First-principles data

## cubic GaN(100) covered by tetragonal XeF2(101), fit 2
r2SCAN+rVV10 results
work of separation W_sep: 1.85 J/m²
shortest distance across the interface: 1.73 Å
potential step due to the interface dipole: 1.55 eV

## In(101) bonded to LiNbO3(11−20)
r2SCAN+rVV10 results
vertical distance across the interface: 2.37 Å

## Au(111) bonded to CaTiO3(001)
r2SCAN+rVV10 results
vertical distance across the interface: 2.29 Å

## hexagonal Ni3Sn
r²SCAN results
ΔHf: -0.13 eV per atom
lab value: formation enthalpy -99.6 kJ/mol (LT, 298 K, nominal composition Ni0.74Sn0.26, tin solution calorimetry)

## tetragonal ZrO2(101) covered by hexagonal MoTe2(0001)
r2SCAN+rVV10 results
work of separation W_sep: 0.514 J/m²
shortest distance across the interface: 3.26 Å
potential step due to the interface dipole: -0.504 eV

## CuTl on amorphous HfO2
r²SCAN results
remark: a learned potential made the glass
workfunction of the detached gate metal: 3.58 eV
unrelaxed work of adhesion: 0.312 J/m²

## rhombohedral Al2O3(01-12) covered by rhombohedral SrCN2(11-20)
r2SCAN+rVV10 results
work of separation W_sep: 1.10 J/m²
shortest distance across the interface: 2.03 Å
potential step due to the interface dipole: -2.73 eV

## monoclinic La2SiO5(10-1) covered by orthorhombic Cu2HgSiS4(010)
r2SCAN+rVV10 results
work of separation W_sep: 0.471 J/m²
shortest distance across the interface: 2.03 Å
potential step due to the interface dipole: 0.710 eV

## orthorhombic Cu2GeTe3(010) on top of tetragonal Ba3In2O6(001)
r2SCAN+rVV10 with HSE06 band edges results
remark: this method failed a lab check: a barrier's change between two metals on one substrate
electron injection barrier: 0.667 eV
hole injection barrier: 1.45 eV

## orthorhombic Ta5B6(010) covered by cubic Cu(100)
r2SCAN+rVV10 results
shortest distance across the interface: 2.01 Å

## P4/mmm TiAlN2(001) [rock salt (100)] on P63/mmc MoSe2(0001)
r2SCAN+rVV10 results
remark: this method failed a lab check: work of separation
work of separation W_sep: 1.16 J/m²

## Im-3m Ta(111) on P63mc CdS(10-10)
r2SCAN+rVV10 results
remark: this method failed a lab check: work of separation
work of separation W_sep: 2.76 J/m²

## Cr(110) bonded to LaPO4(001)
r2SCAN+rVV10 results
vertical distance across the interface: 1.58 Å

## I4/mcm Zr2Ni(211) on I4/mcm KN3(100)
r2SCAN+rVV10 with HSE06 band edges results
remark: this method failed a lab check: a barrier's change between two metals on one substrate
electron injection barrier: 1.43 eV
hole injection barrier: 4.09 eV

## In0.3125Al0.25Ga0.4375As/Ge0.96875Si0.03125 interface, coherently strained to (110)-oriented GaAs
HSE06 with spin–orbit coupling results
remark: this method failed a lab check: barrier for electrons
CBM of the second layer relative to the first layer: -0.0269 eV

## P4/nmm ThOTe(001) on P63/mmc Li3P(10-11)
r2SCAN+rVV10 results
work of separation W_sep: 0.512 J/m²
shortest distance across the interface: 2.74 Å
potential step due to the interface dipole: 1.56 eV